DFT results

| crystal | symmetry | theory | formation enthalpy [eV atom⁻¹] |
|---|---|---|---|
| PdCs$_{2}$Te$_{2}$ | Immm | SevenNet-l3i5+D3(BJ) (machine-learned potential) | -0.82 |